According to MS2, L11 PtCu [R-3m] ((0001) plane strained biaxially by -1%) has a density of states within about 0.2 eV of the Fermi energy of 0.429 states/eV per atom and a Fermi-surface average of v_F of 7.458 10⁵ m/s.
According to PBEsol, PdPtP [P-62m] (using the PdNiP cell parameters) has a density of states within about 0.2 eV of the Fermi energy of 0.501 states/eV per atom.
At the LAK level, Y3Sc3FeSb2 [Amm2] (+2% axial strain in the [010] direction) shows a density of states within about 0.2 eV of the Fermi energy of 0.901 states/eV per atom.
According to r²SCAN, RuCo4Ni2 [Cm] has a density of states within about 0.2 eV of the Fermi energy of 0.962 states/eV per atom, a spin polarization around the Fermi energy of -58.82 % and a largest local magnetic moment (spin contribution) of 1.939 μ_B.
At the optB88-vdW level, FePd4 [R-3m] (on the lattice of FeCu4) shows a density of states within about 0.2 eV of the Fermi energy of 1.013 states/eV per atom, a spin polarization around the Fermi energy of -7.89 % and a largest local magnetic moment (spin contribution) of 2.687 μ_B.
According to optB88-vdW, Si4C3Ge [Amm2] (+1.6% axial strain in the [010] direction) has a density of states within about 0.2 eV of the Fermi energy of 0.102 states/eV per atom.
At the PBE level, Pb2Si3C2Ge3 [Imm2] (using the Sn2Si3C2Ge3 cell parameters) shows a density of states within about 0.2 eV of the Fermi energy of 0.328 states/eV per atom.
According to WC, TiAg [P4/nmm] (using the TiCd cell parameters) has a density of states within about 0.2 eV of the Fermi energy of 0.697 states/eV per atom.
At the PBE+D3(BJ) level, Ga2TeSe [Cm] (shear strain of +1.5% between the [100] and [010] directions) shows a density of states within about 0.2 eV of the Fermi energy of 0.016 states/eV per atom, a ΔE vs. the undeformed cell of 0.475 meV atom⁻¹ and a shear stress of 0.382 GPa.
According to LDA, MoReSe4 [P-6m2] has a density of states within about 0.2 eV of the Fermi energy of 0.618 states/eV per atom, a spin polarization around the Fermi energy of 4.62 % and a largest local magnetic moment (spin contribution) of 0.183 μ_B.
According to PW91, cubic CaMoO3 (P = 12 GPa) has a density of states within about 0.2 eV of the Fermi energy of 0.339 states/eV per atom.
At the r²SCAN level, AlGa [Pnma] (remark: doubtful) shows a density of states within about 0.2 eV of the Fermi energy of 0.307 states/eV per atom.
At the LDA level, CoNi3Si4 [Pm] (+1% biaxial strain in the (100) plane) shows a density of states within about 0.2 eV of the Fermi energy of 0.270 states/eV per atom.
At the WC level, Ta2VN3 [P-3m1] (P = 1.5 GPa) shows a density of states within about 0.2 eV of the Fermi energy of 0.571 states/eV per atom.
At the r²SCAN level, LaNiZn [P-62m] shows a density of states within about 0.2 eV of the Fermi energy of 0.696 states/eV per atom.
At the WC level, W4Mo3 [I4mm] shows a density of states within about 0.2 eV of the Fermi energy of 0.796 states/eV per atom.